Calculated properties

- DyRhZn [Pnma]: r2SCAN G-modulus 33 GPa, E-modulus 90 GPa
- Hf4BN3 [Pm-3m]: PBEsol G-modulus 175 GPa, E-modulus 427 GPa
- TiW₃ [Immm]: r2SCAN G-modulus 94 GPa, E-modulus 251 GPa
- hcp elemental cadmium: r2SCAN G-modulus 23 GPa, E-modulus 60 GPa [experimental value: shear modulus 24.5 GPa (293 K), Young's modulus 55 GPa (hcp, average)]
- N₃V₃₂ [P2/m]: r2SCAN G-modulus 57 GPa, E-modulus 157 GPa
- HfTaN [P4/nmm]: r2SCAN G-modulus 123 GPa, E-modulus 314 GPa
- Na4CrO5 [P-1]: r2SCAN+U G-modulus 10 GPa, E-modulus 27 GPa
- Hf₃Ni₃Sb₄ [I4̄3d]: PBEsol G-modulus 75 GPa, E-modulus 191 GPa
- CoMn₂ [Imma]: r2SCAN G-modulus 85 GPa, E-modulus 208 GPa
- AgNi₈O₁₆Zn₇ [R3̄m]: r2SCAN+U G-modulus 65 GPa, E-modulus 175 GPa
- I₂PbTb₂ [P3̄m1]: r2SCAN+rVV10 G-modulus 14 GPa, E-modulus 36 GPa
- O₅Pb₃Ti [P2₁]: r2SCAN+rVV10 G-modulus 24 GPa, E-modulus 58 GPa